We ran r2SCAN+rVV10 on a Si₃Ge (210) (P-4m2) [diamond structure (310)]/CdGeAs₂ (110) (I-42d) stack and found that its interfacial work of separation is 1.77 J/m^2, its shortest interatomic distance across the interface is 2.34 Å and its interface dipole is 0.24 eV.

We ran r2SCAN+rVV10 on Rh (111) on an YF₃ (010) substrate (remark: this method failed a lab check: a work of adhesion's change between two substrates) and found that its interfacial work of separation is 0.38 J/m^2, its interfacial work of adhesion (bounded above by 2γ of the metal) is 0.38 J/m^2 and its contact angle is 149 °.